First-principles data

Formula, System, Functional, Energy of substitution [eV]
cubic Laves phase NbCr2, "substitutional In impurity at the Cr site (In_{Cr}), 1/16 substitution", HSE06, -0.1
monoclinic Nb6C5, "substitutional Hf impurity at the Nb site (Hf_{Nb}) (site 1 of 2), 1/18 substitution", PBEsol, -0.7